First-principles data

According to r²SCAN, a (110)-oriented surface of yttrium gallium aluminum nitride YGa7Al24N32 (No. 8) has a surface energy of 2.1 J/m2.
At the r2SCAN+rVV10 level, a SnXe7I8F56(001) slab (No. 12) (remark: perhaps lowered by a distortion) shows a surface energy of 0.2 J/m2.
At the r²SCAN level, the (201) surface of TbPdGe (Pnma) shows a surface energy of 1.3 J/m2.
At the GGA-PBEsol level, a (110)-oriented surface of zirconium zinc nitride Zr3Zn3N (No. 227) shows a surface energy of 2.0 J/m2.